Calculations on BaCaGa$_2$Si$_2$ (No. 194) with DFT (r2SCAN) yield an unscreened free-carrier plasma energy ħω_p of 3.56 eV, a minimum principal-axis bare plasma energy ħω_p,min of 2.86 eV, a first (lowest) plasmon energy of 12.20 eV, an absorptance averaged over the solar spectrum in the opaque limit of 59 %, a visible transmittance T$_{vis}$ at a film thickness of 10 nm of 31 % and a width of the hyperbolic frequency range of 0.00 eV.
With DFT (r2SCAN), we obtain for Co$_3$NiSb$_{12}$ (No. 148) a bulk elastic modulus of 88 GPa.
Calculations on CuNpBr$_6$ (No. 5) with r²SCAN+rVV10 shifted to the HSE06 gap yield a static refractive index n(0) of 2.11, a high-frequency relative permittivity of 4.46, a refractive index n (λ = 589 nm) of 2.30, a Δn (long-wavelength limit) of 0.213, a birefringence at 589 nm of 0.226 and an absorption threshold for vertical transitions at α = 1 μm⁻¹ of 1.67 eV.
With r²SCAN+rVV10, we obtain for La$_2$PdSb$_2$ (No. 186) an avg. Bader vol. (La) of 23.6 Å3, an avg. Bader vol. (Pd) of 23.1 Å3 and an avg. Bader vol. (Sb) of 37.5 Å3.
With r²SCAN+rVV10 shifted to the HSE06 gap, we obtain for RaMg$_2$Sb$_2$ (No. 164) a RI at 589 nm (polarization ⊥ c) of 3.96 and a refractive index for 589 nm light polarised parallel to the c-axis of 4.32.
Calculations on Y$_2$Mo$_3$Ge$_4$ (No. 62) with DFT (r2SCAN) yield a V$_{zz}$ at the Y nucleus of 2.51 ×10²¹ V/m² and a quadrupole asymmetry parameter for yttrium of 0.58.
Calculations on Ca$_3$MgSn$_{12}$ (No. 123) with DFT (r2SCAN) yield an unscreened free-carrier plasma energy ħω_p of 4.90 eV, a first (lowest) plasmon energy of 13.15 eV, a plasmonic figure of merit −ε′/ε″ at 633 nm of 1.8, an absorptance averaged over the solar spectrum in the opaque limit of 16 %, a visible transmittance T$_{vis}$ at a film thickness of 10 nm of 18 % and a width of the hyperbolic frequency range of 0.00 eV.
Calculations on LaMgAu2Ga (I-4m2, no. 119) with DFT (r2SCAN) yield a shortest Au–Ga distance of 2.69 Å, a shortest Mg–Au distance of 2.69 Å and a shortest La–Au distance of 3.30 Å.